1. C14H15BrN2O4 (P2_1, monoclinic): r2SCAN+rVV10 hole effective mass along a 3.5 m₀, hole effective mass along b 12 m₀
2. VTlLi2Se4 (I-42m, tetragonal): r2SCAN+rVV10 hole eff. mass (ab plane) 0.45 m₀, c-axis hole effective mass 0.73 m₀